crystal; symmetry; method; E_form [eV atom⁻¹]
BiSnGeO5; I4_1; r2SCAN+rVV10; -1.7
LaCo2Cu3; P6/mmm; r2SCAN; -0.1
V2WO7; P2_1/c; r2SCAN+U+rVV10; -2.3
Mg2Fe13V8O32; C2/m; r2SCAN; -2.1
PtRh3Te8; P-3m1; r2SCAN; -0.4
HfMnNiZn2Ge4; P4/nmm; r2SCAN; -0.2
NaCuMnGeO4; Pc; r2SCAN+U; -1.7
Fr5InTe4; P-42m; r2SCAN+rVV10; -1.0